Relaxed structures from a DFT study of Cd on B's site at the As core of the 90° Shockley partial in BAs (F-43m)

They can include metastable forms and reference structures, such as a clean host or a free molecule. Learned potentials proposed many of the starting structures, and made any amorphous part.

The defect in the dipole's cell (As288B287Cd, charge -2, net moment 1 μB), relaxed in r2SCAN:
576
Lattice="16.5858 -16.6472 0.0114 18.557 16.6472 -0.0169 0 0 13.5337" pbc="T T T"
As 17.351 -14.206 0.021
B 19.257 -13.496 0.024
As 13.293 -11.444 0.017
As 19.16 -11.424 0.017
B 15.244 -10.737 0.017
B 21.075 -10.702 0.011
As 15.209 -8.652 0.014
As 21.043 -8.65 0.009
B 17.165 -7.964 0.012
As 17.179 -5.888 0.013
As 22.984 -5.918 0.004
B 24.929 -5.263 0.02
B 7.255 -5.163 0.008
B 13.265 -5.169 0.008
B 19.139 -5.203 0.01
As 24.956 -3.216 0.025
As 7.19 -3.073 0.002
As 13.34 -3.084 0.009
As 19.215 -3.13 0.01
B 3.22 -2.43 0.024
B 15.352 -2.413 0.01
B 21.178 -2.45 0.002
As 15.565 -0.339 0.023
B 17.546 0.349 0.007
B 1.007 0.351 0.036
As 17.779 2.422 0.01
As 6.498 2.49 0.006
As 12.062 2.555 0.024
B 25.704 2.978 -0.001
B 19.764 3.115 0.006
B 13.996 3.179 0.01
As 25.838 5.12 0.015
As 14.074 5.228 0.009
As 19.881 5.19 0.007
B 16.017 5.903 0.006
B 21.864 5.873 0.008
As 10.252 7.981 -0.008
As 16.052 7.963 0.006
As 21.903 7.959 0.006
B 12.192 8.641 0.012
B 17.994 8.657 0.002
B 23.873 8.654 0.008
As 12.184 10.679 0.026
As 17.98 10.726 0
As 23.859 10.751 0.002
B 14.107 11.377 -0.005
B 19.917 11.43 0.001
As 19.844 13.505 0.001
B 15.961 14.159 -0.01
B 26.899 -2.587 0.09
As 3.002 -0.339 0.068
B 6.747 0.396 0.077
B 11.602 0.572 0.298
As 27.165 -0.589 0.36
B 9.951 0.568 0.993
As 29.493 -0.517 1.547
As 9.329 2.543 1.526
B 10.28 -5.12 1.649
As 10.303 -3.003 1.59
B 7.366 5.97 1.643
As 14.431 -14.225 1.709
B 16.351 -13.509 1.714
As 16.242 -11.433 1.709
As 22.046 -11.395 1.693
B 12.276 -10.718 1.706
B 18.176 -10.734 1.707
As 18.138 -8.663 1.704
As 12.266 -8.633 1.699
As 23.934 -8.647 1.678
B 8.286 -7.951 1.708
B 20.077 -7.967 1.701
B 25.877 -8.001 1.695
B 14.229 -7.939 1.707
As 25.875 -5.974 1.703
As 14.24 -5.858 1.707
As 20.087 -5.906 1.701
As 8.287 -5.83 1.697
B 27.806 -5.314 1.747
B 16.217 -5.184 1.707
B 22.031 -5.231 1.697
As 22.085 -3.173 1.697
As 4.247 -3.103 1.718
As 16.292 -3.109 1.711
B 29.703 -2.557 1.692
B 24.022 -2.525 1.709
B 6.201 -2.362 1.73
B 12.385 -2.351 1.683
B 18.276 -2.425 1.704
As 24.134 -0.464 1.674
As 18.454 -0.352 1.705
B 20.438 0.336 1.684
B 33.246 0.332 1.686
B 14.688 0.365 1.728
As 14.893 2.441 1.704
As 20.713 2.407 1.698
As 3.654 2.455 1.708
Cd 28.715 2.883 1.679
B 16.852 3.125 1.704
B 22.742 3.074 1.697
B 5.527 3.196 1.689
B 11.178 3.309 1.685
As 16.96 5.197 1.699
As 22.844 5.164 1.699
As 11.204 5.312 1.692
As 28.825 5.363 1.693
B 24.848 5.831 1.712
B 13.141 5.937 1.697
B 18.922 5.889 1.699
As 13.159 7.973 1.702
As 18.964 7.965 1.697
As 24.874 7.954 1.7
B 15.09 8.657 1.697
B 20.923 8.661 1.696
As 15.075 10.711 1.696
As 20.911 10.744 1.695
B 16.999 11.411 1.693
B 22.865 11.456 1.695
As 16.93 13.474 1.688
B 18.838 14.195 1.691
As 18.631 16.287 1.699
As 27.802 -3.284 1.781
As 12.725 -0.281 1.769
B 3.975 0.376 1.771
As 26.376 2.183 1.768
As 6.039 -0.264 1.869
B 26.044 0.19 1.877
As 9.845 -0.235 3.028
B 8.354 3.281 3.248
B 9.404 -2.295 3.291
As 8.333 5.302 3.313
As 17.352 -14.206 3.409
B 19.257 -13.492 3.408
As 13.29 -11.448 3.396
As 19.158 -11.426 3.399
B 15.242 -10.741 3.399
B 21.076 -10.72 3.392
As 15.209 -8.657 3.396
As 21.039 -8.665 3.39
As 9.262 -8.64 3.425
B 17.165 -7.968 3.396
B 22.969 -7.982 3.377
B 11.252 -7.941 3.389
As 17.18 -5.892 3.396
As 22.969 -5.945 3.386
As 11.258 -5.826 3.372
B 24.91 -5.321 3.389
B 13.254 -5.153 3.4
B 19.138 -5.205 3.394
B 7.307 -5.103 3.4
As 24.916 -3.305 3.392
As 30.642 -3.203 3.403
As 13.307 -3.06 3.41
As 19.213 -3.134 3.394
As 7.297 -2.969 3.393
B 21.172 -2.453 3.39
B 3.202 -2.434 3.402
B 15.335 -2.406 3.408
As 21.319 -0.377 3.384
As 32.317 -0.407 3.36
As 2.98 -0.341 3.417
As 15.541 -0.333 3.447
B 23.267 0.285 3.361
B 30.325 0.272 3.384
B 1.006 0.353 3.395
B 11.787 0.398 3.443
B 17.542 0.351 3.419
As 17.781 2.423 3.398
As 12.024 2.483 3.372
As 6.476 2.56 3.394
B 13.972 3.143 3.392
B 19.769 3.114 3.394
B 32.014 3.114 3.422
As 25.834 5.12 3.421
As 14.062 5.208 3.388
As 19.885 5.193 3.391
B 16.009 5.89 3.39
B 21.87 5.878 3.39
B 27.831 5.912 3.409
B 10.252 5.972 3.376
As 10.253 7.995 3.386
As 16.047 7.954 3.387
As 21.912 7.97 3.387
B 12.196 8.64 3.397
B 17.99 8.652 3.389
B 23.888 8.673 3.389
As 12.19 10.672 3.413
As 17.975 10.722 3.386
As 23.887 10.785 3.384
B 14.104 11.388 3.392
B 19.911 11.425 3.385
As 19.834 13.5 3.382
B 15.954 14.166 3.38
B 26.817 -2.603 3.488
As 23.633 2.36 3.451
B 25.689 2.985 3.492
As 30.155 2.301 3.581
B 6.93 0.564 3.695
As 26.491 -0.604 3.755
B 8.573 0.56 4.403
As 24.222 -0.569 4.936
As 9.192 2.525 4.926
As 10.291 -3.002 5.043
B 7.374 5.957 5.03
As 14.466 -14.214 5.112
B 16.378 -13.507 5.118
As 16.246 -11.432 5.094
As 22.043 -11.388 5.091
B 12.288 -10.751 5.088
B 18.179 -10.733 5.092
As 12.254 -8.654 5.079
As 18.138 -8.663 5.089
As 23.937 -8.652 5.065
B 14.223 -7.959 5.086
B 20.077 -7.971 5.084
B 25.873 -7.987 5.086
B 8.279 -7.934 5.104
As 25.871 -5.959 5.094
As 14.237 -5.872 5.085
As 20.086 -5.911 5.085
As 8.283 -5.827 5.096
B 27.806 -5.311 5.115
B 16.217 -5.193 5.087
B 22.029 -5.242 5.079
B 10.273 -5.119 5.069
As 27.791 -3.283 5.144
As 22.077 -3.193 5.081
As 4.227 -3.122 5.086
As 16.3 -3.117 5.09
B 24.017 -2.583 5.074
B 29.657 -2.524 5.091
B 6.16 -2.365 5.084
B 18.284 -2.428 5.088
B 12.335 -2.344 5.123
As 18.477 -0.354 5.1
As 29.484 -0.44 5.067
B 20.451 0.341 5.086
B 33.247 0.343 5.061
B 3.854 0.372 5.122
As 26.986 2.337 5.134
As 14.876 2.44 5.094
As 20.694 2.414 5.1
As 3.65 2.461 5.09
B 16.847 3.121 5.088
B 22.693 3.092 5.109
B 28.994 3.066 5.14
B 5.531 3.216 5.091
B 11.128 3.18 5.059
As 11.176 5.238 5.063
As 16.958 5.195 5.083
As 22.836 5.176 5.089
As 28.886 5.168 5.073
B 13.12 5.901 5.079
B 18.922 5.886 5.083
B 24.843 5.851 5.094
As 13.148 7.95 5.084
As 18.963 7.961 5.08
As 24.87 7.965 5.086
B 15.085 8.64 5.078
B 20.922 8.655 5.08
As 15.074 10.695 5.076
As 20.907 10.737 5.076
B 16.996 11.412 5.078
B 22.858 11.443 5.076
As 16.93 13.482 5.074
B 18.844 14.197 5.076
As 18.647 16.289 5.071
As 5.804 -0.284 5.173
As 12.491 -0.256 5.245
B 14.568 0.372 5.15
B 27.517 0.291 5.262
As 8.678 -0.263 6.406
B 9.135 -2.324 6.666
As 21.421 -0.38 6.739
B 23.469 0.298 6.716
B 30.395 0.29 6.742
As 23.739 2.367 6.748
B 8.353 3.261 6.66
As 8.325 5.287 6.717
As 17.366 -14.204 6.8
B 19.268 -13.494 6.798
As 13.293 -11.448 6.783
As 19.164 -11.422 6.785
B 15.246 -10.74 6.786
B 21.078 -10.7 6.779
As 9.281 -8.677 6.782
As 15.206 -8.657 6.781
As 21.045 -8.648 6.776
B 11.257 -7.963 6.769
B 17.164 -7.966 6.781
B 22.98 -7.962 6.761
As 11.271 -5.855 6.752
As 17.18 -5.889 6.781
As 22.987 -5.916 6.771
B 24.931 -5.262 6.785
B 7.254 -5.158 6.782
B 13.263 -5.174 6.776
B 19.143 -5.202 6.778
As 24.963 -3.213 6.794
As 30.642 -3.227 6.765
As 7.189 -3.07 6.773
As 13.339 -3.088 6.778
As 19.223 -3.128 6.78
B 3.22 -2.429 6.792
B 15.351 -2.415 6.78
B 21.194 -2.45 6.773
As 32.352 -0.375 6.755
As 3.003 -0.338 6.835
As 15.565 -0.341 6.795
B 17.548 0.349 6.78
B 1.008 0.353 6.804
B 6.748 0.397 6.844
As 17.775 2.422 6.784
As 29.993 2.369 6.815
As 6.502 2.491 6.772
As 12.06 2.556 6.791
B 25.828 3.006 6.786
B 19.758 3.114 6.786
B 31.952 3.119 6.779
B 13.993 3.18 6.777
As 25.851 5.125 6.773
As 14.073 5.229 6.775
As 19.882 5.19 6.778
B 27.847 5.841 6.765
B 16.016 5.904 6.773
B 21.867 5.874 6.78
B 10.251 5.95 6.752
As 10.252 7.98 6.76
As 16.051 7.963 6.772
As 21.903 7.96 6.776
B 12.193 8.635 6.776
B 17.993 8.659 6.771
B 23.873 8.653 6.778
As 12.184 10.67 6.789
As 17.978 10.728 6.769
As 23.859 10.751 6.771
B 14.106 11.372 6.763
B 19.916 11.431 6.769
As 19.843 13.507 6.769
B 15.943 14.178 6.759
B 26.904 -2.588 6.855
As 27.19 -0.586 7.097
B 11.6 0.573 7.065
B 9.95 0.569 7.76
As 9.329 2.544 8.293
As 23.935 -8.646 8.446
B 10.28 -5.122 8.416
As 10.303 -3.005 8.357
As 29.475 -0.553 8.359
B 20.481 0.336 8.449
B 7.368 5.972 8.41
As 14.426 -14.216 8.477
B 16.355 -13.503 8.48
As 16.248 -11.429 8.475
As 22.049 -11.394 8.46
B 12.262 -10.787 8.474
B 18.182 -10.729 8.474
As 12.238 -8.674 8.466
As 18.143 -8.658 8.471
B 8.292 -7.964 8.476
B 14.214 -7.97 8.474
B 20.083 -7.959 8.469
B 25.876 -7.999 8.463
As 25.873 -5.971 8.473
As 14.23 -5.875 8.474
As 20.098 -5.895 8.469
As 8.289 -5.835 8.464
B 27.807 -5.327 8.505
B 16.212 -5.194 8.474
B 22.047 -5.214 8.465
As 27.807 -3.307 8.543
As 4.248 -3.103 8.484
As 16.293 -3.114 8.478
As 22.117 -3.147 8.469
B 29.704 -2.579 8.464
B 24.071 -2.487 8.481
B 6.2 -2.357 8.496
B 12.383 -2.352 8.45
B 18.282 -2.428 8.472
As 18.477 -0.355 8.466
As 24.248 -0.405 8.465
As 12.723 -0.282 8.535
B 33.245 0.342 8.453
B 3.98 0.377 8.536
B 14.685 0.365 8.494
As 26.744 2.308 8.526
As 14.888 2.442 8.471
As 20.733 2.406 8.463
As 3.667 2.457 8.475
B 28.884 2.974 8.469
B 16.845 3.126 8.471
B 22.775 3.068 8.466
B 5.536 3.199 8.455
B 11.177 3.309 8.452
As 28.832 5.114 8.462
As 16.958 5.198 8.466
As 22.857 5.161 8.465
As 11.204 5.312 8.46
B 24.863 5.826 8.481
B 13.141 5.937 8.465
B 18.92 5.891 8.465
As 24.878 7.949 8.468
As 13.159 7.972 8.469
As 18.963 7.965 8.463
B 15.091 8.655 8.463
B 20.921 8.662 8.463
As 15.075 10.707 8.462
As 20.911 10.745 8.462
B 16.996 11.418 8.459
B 22.864 11.457 8.462
As 16.922 13.486 8.453
B 18.834 14.199 8.457
As 18.629 16.291 8.463
As 6.041 -0.261 8.635
B 26.215 0.279 8.648
As 9.845 -0.235 9.794
B 8.356 3.281 10.017
B 22.974 -7.974 10.144
As 11.257 -5.833 10.136
B 9.403 -2.294 10.056
As 32.309 -0.379 10.124
B 30.287 0.3 10.091
As 29.975 2.378 10.114
As 12.022 2.484 10.14
B 19.766 3.113 10.148
B 31.947 3.112 10.144
As 8.334 5.303 10.08
B 10.252 5.973 10.144
As 17.974 10.723 10.149
As 23.887 10.785 10.149
As 19.834 13.5 10.146
B 15.945 14.179 10.146
As 17.37 -14.203 10.162
B 19.27 -13.489 10.166
As 13.292 -11.453 10.165
As 19.164 -11.423 10.165
B 15.246 -10.744 10.165
B 21.08 -10.716 10.158
As 9.279 -8.681 10.166
As 15.208 -8.661 10.163
As 21.044 -8.66 10.158
B 11.251 -7.953 10.153
B 17.165 -7.968 10.162
As 17.182 -5.892 10.162
As 22.977 -5.933 10.156
B 24.916 -5.299 10.159
B 13.251 -5.159 10.166
B 19.143 -5.2 10.16
B 7.306 -5.097 10.16
As 24.939 -3.272 10.17
As 30.646 -3.216 10.168
As 13.306 -3.063 10.174
As 19.225 -3.129 10.16
As 7.296 -2.966 10.156
B 26.853 -2.604 10.237
B 3.203 -2.433 10.166
B 15.335 -2.408 10.172
B 21.189 -2.443 10.159
As 21.366 -0.369 10.152
As 2.984 -0.341 10.18
As 15.544 -0.334 10.207
B 23.328 0.291 10.154
B 1.014 0.355 10.156
B 11.786 0.398 10.209
B 17.549 0.35 10.176
As 17.78 2.423 10.157
As 23.709 2.354 10.186
As 6.479 2.561 10.163
B 25.82 2.994 10.239
B 13.969 3.144 10.16
As 25.847 5.117 10.2
As 14.06 5.209 10.156
As 19.886 5.192 10.152
B 27.847 5.833 10.168
B 16.008 5.891 10.156
B 21.874 5.877 10.152
As 10.253 7.996 10.154
As 16.046 7.954 10.154
As 21.912 7.969 10.15
B 12.196 8.64 10.165
B 17.989 8.652 10.153
B 23.888 8.671 10.154
As 12.189 10.671 10.18
B 14.107 11.379 10.158
B 19.91 11.426 10.15
As 26.653 -0.598 10.449
B 6.93 0.565 10.462
B 8.573 0.56 11.17
As 9.192 2.525 11.695
As 14.472 -14.214 11.837
B 16.381 -13.505 11.841
As 12.255 -8.654 11.846
As 23.938 -8.65 11.832
B 20.078 -7.967 11.85
B 8.279 -7.934 11.842
As 8.283 -5.827 11.842
B 22.031 -5.232 11.847
B 10.273 -5.119 11.831
As 10.29 -3.001 11.806
B 24.028 -2.544 11.849
B 29.664 -2.526 11.842
B 6.16 -2.365 11.848
B 18.284 -2.427 11.85
As 24.264 -0.523 11.783
As 29.508 -0.444 11.806
B 20.448 0.341 11.839
B 33.267 0.34 11.819
As 20.697 2.413 11.84
B 16.848 3.121 11.85
B 22.697 3.091 11.833
B 29 3.062 11.813
B 11.128 3.18 11.827
As 11.176 5.239 11.83
As 16.958 5.195 11.848
As 22.836 5.175 11.848
B 13.12 5.903 11.848
B 18.922 5.885 11.846
B 7.374 5.958 11.797
As 18.963 7.96 11.844
As 24.87 7.964 11.849
B 15.085 8.639 11.846
B 20.922 8.654 11.844
As 15.076 10.693 11.844
As 20.907 10.736 11.841
B 16.998 11.41 11.839
B 22.858 11.443 11.84
As 16.934 13.479 11.834
B 18.847 14.196 11.839
As 18.659 16.289 11.829
As 16.248 -11.431 11.857
As 22.043 -11.387 11.859
B 12.289 -10.75 11.855
B 18.18 -10.731 11.857
As 18.14 -8.661 11.855
B 14.223 -7.959 11.853
B 25.874 -7.983 11.853
As 25.871 -5.954 11.861
As 14.238 -5.872 11.851
As 20.089 -5.907 11.852
B 27.807 -5.307 11.883
B 16.217 -5.193 11.852
As 27.797 -3.279 11.909
As 22.092 -3.18 11.85
As 4.227 -3.122 11.851
As 16.3 -3.117 11.853
B 12.335 -2.344 11.887
As 18.477 -0.353 11.856
As 5.804 -0.284 11.939
B 3.854 0.372 11.888
B 14.57 0.372 11.913
As 26.993 2.328 11.927
As 14.877 2.44 11.858
As 3.65 2.462 11.855
B 5.531 3.216 11.858
As 28.889 5.166 11.858
B 24.842 5.849 11.866
As 13.147 7.952 11.853
As 12.492 -0.256 12.008
B 27.553 0.289 12.036
As 8.678 -0.264 13.173
As 30.186 2.279 13.347
B 9.136 -2.325 13.432
B 30.474 0.241 13.433
B 8.351 3.26 13.428
As 9.263 -8.637 13.521
B 11.257 -7.951 13.532
B 22.978 -7.963 13.527
As 11.272 -5.848 13.515
As 30.646 -3.221 13.529
As 21.368 -0.376 13.516
As 32.394 -0.41 13.508
B 23.362 0.285 13.481
As 23.659 2.359 13.489
B 32.025 3.12 13.496
As 8.325 5.287 13.484
B 27.829 5.918 13.52
B 10.251 5.951 13.519
